When Th3OsC3 [Cmcm] is calculated with DFT-r2SCAN, the cell volume per atom is 18.2 Å³/atom.
We ran DFT-r2SCAN on Ti3SnO [Cmcm] and found that its ρ is 6.24 g cm⁻³, its energy above the convex hull of competing phases is 59 meV/atom, its atomization energy per atom is 5.34 eV per atom and its D(EF) is 0.69 per eV per atom.